Calculated properties

Al8Mo2Nb, (100)-cut slab, approximately 14 Å thick, indexed in the ordered unit cell, with Cu on the outermost Al sites
functional: r²SCAN
electronic DOS in a window of about ±0.2 eV centered on the Fermi energy: 0.394 states/eV per atom

Al2DySi2 in P-3m1, no. 164
functional: r²SCAN
remark: not the ground state
total magnetic moment per atom: 0.92 μ_B/atom

Cl6LaRb3 in C2/m, no. 12
functional: GGA-PBEsol
lowest zone-centre optic mode frequency (negative when imaginary): -25.38 cm-1

BaIrO6Sc in P312, no. 149, (11-20) facet, film 8.0 angstroms in thickness
functional: r²SCAN
surface energy: 0.73 J/m2